Calculated properties

When a Zn atom (bonded to 4 O; 2.39 Å from the defect) at interstitial H (charge -1; as a hydroxyl; nearest metals Zn at 2.4 Å, Zn at 2.6 Å, In at 2.8 Å, Zn at 3.2 Å and In at 3.3 Å) in amorphous InGaZnO4 with a low mass density of 5.53 g cm⁻³ is calculated with r²SCAN (remark: such values missed their lab check; a learned potential made the glass; metals trap two of the electrons, and in HSE06 such forms are almost never as stable as charge +1), the ⁶⁷Zn C_Q is 12.4 MHz and the asymmetry parameter η of the electric field gradient tensor is 0.73.